First-principles data

compound	symmetry	case	theory	remark	result
rhombohedral ZrNa₂TeO₆	R3̄, #148	-	hybrid DFT (HSE06)	-	formation enthalpy -2.2 eV per atom
trigonal Hg₅CdTe₆	P31m, #157	-	DFT-PBEsol	-	polycrystalline transverse sound velocity 1.342 km s⁻¹; θD^el 138.0 K
trigonal La₃Se₂S	P3̄m1, #164	neutral vacant La site (next to 3 S and 3 Se), pure-element reservoirs, 24-atom supercell	PET-OMat-S (machine-learned potential)	-	formation enthalpy 2.1 eV
Ru5Co3Ge2Si6	P4mm	-	hybrid DFT (HSE06)	doubtful	formation enthalpy -0.5 eV per atom
orthorhombic Al₂NiLu (001)	Cmcm, #63	film thickness 16.9 Å	r²SCAN-L	doubtful: it includes the strain energy of another functional's geometry	surface formation energy 1.8 J m-2
NbSnS3Se	P3m1	As substituting for S (site 6 of 6), 1 in 18	optB88-vdW	-	N(E) within ~0.4 eV of EF 0.349 states/eV per atom
tetragonal HgNaPS₄ (100)	I4̄, #82	film thickness 6.3 Å	hybrid DFT (HSE06)	-	computed Eg (direct) 3.421 eV
alpha-VSr₂O₄	-	substitutional Cu impurity at the vanadium site, 1/5 substitution	DFT (r2SCAN)	-	N(E) within ~0.4 eV of EF 0.193 states/eV per atom; spin polarisation in the vicinity of the Fermi level 74.41 %; total magnetization of the cell 3 μ_B; highest spin moment of any atom 0.658 μ_B
trigonal GaCu₂Ni₃ (112̄0)	P3̄m1, #164	film thickness 7.9 Å	PET-OMat-S (machine-learned potential)	-	surface formation energy 1.7 J m-2
monoclinic ordered Sn₀.₆Ge₀.₄SSe	Cm, #8	-	rVV10	-	modulus of rigidity (Hill average) 17.81 GPa; aggregate Young's modulus Y (VRH) 45.88 GPa; VRH Poisson's ratio 0.288
trigonal Cu₃Ni₃Co₄	P3m1, #156	-	DFT (r2SCAN)	-	N(E) within ~0.4 eV of EF 0.808 states/eV per atom; spin polarisation in the vicinity of the Fermi level -64.32 %; highest spin moment of any atom 1.880 μ_B
cubic CuFeHf₂ (110)	Fm3̄m, #225	film thickness 8.9 Å	DFT-PBEsol	-	electron work function 4.1 eV